First-principles data

We ran optB88-vdW//rev-vdW-DF2 on Mo(CO)6 on CO-precovered Mo(321) (6.6 CO/nm²) (1.67 nm² cell) (remark: the same calculation in rev-vdW-DF2 missed its lab check on clean surfaces; an adsorbed state may be short-lived) and found that its Ead (negative = bound) is -3.22 eV and its change in adsorption energy relative to the clean surface (positive = weaker binding) is 1.72 eV.
We ran r2SCAN+rVV10//rev-vdW-DF2 on adsorbed HF on tetragonal MoSi2(112) (Si termination, 16.9 F/nm² preadsorbed) (1.24 nm² cell) (remark: the same calculation in rev-vdW-DF2 missed its lab check on clean surfaces; the surface itself rearranges; the layer has a lower arrangement that the search missed; may include a further rebuilding of the surface) and found that its Ead (negative = bound) is -0.31 eV and its change in adsorption energy relative to the clean surface (positive = weaker binding) is 0.00 eV.
When RuCl4 on Cl-precovered Ru(0001) (5.9 Cl/nm²) (1.02 nm² cell) is calculated with optB88-vdW//rev-vdW-DF2 (remark: the same calculation in rev-vdW-DF2 missed its lab check on clean surfaces; an adsorbed state may be short-lived), the Ead (negative = bound) is -2.98 eV.
When CH3 on Al/Ni-terminated NiAl(110) with preadsorbed Cp (3.7 nm⁻²) (1.64 nm² cell) is calculated with rev-vdW-DF2 (remark: this method missed its lab check on clean surfaces), the Ead (negative = bound) is -1.72 eV.
We ran rev-vdW-DF2 on O2 on CH2CHCH2-precovered Ir(211) (1.8 CH2CHCH2/nm²) (1.09 nm² cell) (remark: this method missed its lab check on clean surfaces) and found that its Ead (negative = bound) is -2.60 eV.
We ran vdW-DF2 on ZrCl4 adsorbed on the clean Ni(100) surface (coverage 1.04 per nm², intact) (remark: the same calculation in r2SCAN+rVV10 missed its lab check) and found that its energy of adsorption, negative when adsorption is favorable is -1.50 eV.
We ran optB88-vdW//rev-vdW-DF2 on TiI4 adsorbed on Si-terminated C54-TiSi2(111) precovered with 8.8 CH3 per nm² (1.36 nm² cell) (remark: the same calculation in rev-vdW-DF2 missed its lab check on clean surfaces; the surface itself rearranges; may include a further rebuilding of the surface) and found that its Ead (negative = bound) is -0.80 eV.
When MoO2Cl2 adsorbed on a free monolayer of MoSe2 (coverage 0.66 per nm², intact) is calculated with rev-vdW-DF2//r2SCAN+rVV10 (remark: not checked against measurements), the energy of adsorption, negative when adsorption is favorable is -0.37 eV.